Simulation summary

At the HSE06 hybrid DFT level, the nitrogen-oxygen pair (N<sub>P</sub>–O<sub>P</sub>) in gallium monophosphide (GaP) (charge 0, spin 1/2, about Cs symmetry, nucleus: P with 4 Ga at 2.35 to 2.43 Å, 2.43 Å from the atom with the most spin, mean of 2 alike) (remark: the isotropic part lacks core polarization) shows an isotropic ³¹P hyperfine coupling constant of 145 MHz and a b(³¹P) (A∥ = a + 2b) of 20.6 MHz.
According to rev-vdW-DF2, CH<sub>3</sub>CH(CH<sub>3</sub>)NC(CH<sub>3</sub>)N on Al/Ni-terminated NiAl(110) with 12.8 preadsorbed Al atoms/nm² (0.94 nm² cell) (remark: the surface itself rearranges) has a net QTAIM charge on the adsorbate of -1.79 e, an adsorption-induced work function change of -1.24 eV and a harmonic ν<sub>max</sub> of the adsorbate of 3042 cm-1.
At the G0W0@ωB97X-D3(BJ)//ωB97X-D3(BJ) level, gaseous CoHF2 (name: difluorohydridocobalt) (remark: not checked against measurements) shows a BE of occupied level 1 (levels counted from the highest, degeneracies grouped) of 11.5 eV, a BE of occupied level 2 (levels counted from the highest, degeneracies grouped) of 12.2 eV, a BE of occupied level 3 (levels counted from the highest, degeneracies grouped) of 12.7 eV, a BE of occupied level 4 (levels counted from the highest, degeneracies grouped) of 13.0 eV, a BE of occupied level 5 (levels counted from the highest, degeneracies grouped) of 13.3 eV and a BE of occupied level 6 (levels counted from the highest, degeneracies grouped) of 14.1 eV.
According to DD-r2SCAN, a silicon vacancy defect in zircon (ZrSiO<sub>4</sub>) (net spin 0 μB at charge -2 and 1 μB at charge -3, in a metastable form at charge -3) (remark: one charge is never the lowest (negative U); such values missed their lab check) has a relaxation energy in charge state -2, from the equilibrium geometry of charge state -3 of 1.04 eV, an electron–phonon coupling strength (Huang–Rhys factor) in charge state -2, from the geometry of charge state -3 of 25, an effective mode energy in charge state -2, one-dimensional -2/-3 configuration coordinate of 34 meV, a relaxation energy in charge state -3, from the equilibrium geometry of charge state -2 of 0.96 eV, an electron–phonon coupling strength (Huang–Rhys factor) in charge state -3, from the geometry of charge state -2 of 25 and an effective mode energy in charge state -3, one-dimensional -2/-3 configuration coordinate of 31 meV.